According to r2SCAN meta-GGA, CaNi₂RhO₆ in No. 5 (remark: the magnetic order is undecided) has a largest atomic moment of 0.91 μB, a magnetisation of 0.00 T and a lead of parallel spins over the best other order of -1 meV per magnetic atom.
At the r2SCAN meta-GGA level, Cu₂ZnTcO₆ in No. 1 (remark: the magnetic order is undecided) shows a largest atomic moment of 0.49 μB, a magnetisation of 0.00 T and a lead of parallel spins over the best other order of -1 meV per magnetic atom.